Calculated properties

Task: estimate the DFT-HSE06 result for gamma-Si3N4 in Fd-3m.
Answer: lattice constant a 7.711 Å
Experiment gives Si3N4 (Fd-3m) a = 7.734 Å (γ (cubic spinel), synchrotron radiation).

Q: What does DFT-r2SCAN give for BaPtIn3 in I4mm, #107?
A: The density of states within about 0.2 eV of the Fermi level is 0.469 states/eV per atom.